DFT results

Compound	Space group	Functional	Calculated VBM–CBM gap [eV]
Sr3Ga2O6	Cmce	HSE06	3.23
Ba4In2Te2Se5	P4/mbm	HSE06	2.71